When monoclinic Al2 Ga1 N4 Sc1 in Cm (-3% [001] uniaxial strain, lateral dimensions fixed) is calculated with SevenNet-l3i5+D3(BJ) (machine-learned potential), the E_strain is 9.599 meV per atom and the uniaxial stress (tension positive) is -8.922 GPa.
We ran rigid-ion Morse (force field) on rhombohedral Mg3 O4 Zn1 in R-3m (-1.6% uniaxial strain parallel to [1-100]) and found that its E_strain is 2.031 meV per atom and its uniaxial stress (tension positive) is -4.347 GPa.
When orthorhombic Ca1 Cd1 S4 Zn2 in Amm2 (+1.5% uniaxial strain parallel to [100]) is calculated with r2SCAN, the E_strain is 0.997 meV per atom and the uniaxial stress (tension positive) is 0.893 GPa.
We ran PBEsol on tetragonal Ag1 Ga1 Mg2 Te4 in I-42m (+3% uniaxial strain parallel to [001]) and found that its E_strain is 2.297 meV per atom and its uniaxial stress (tension positive) is 0.812 GPa.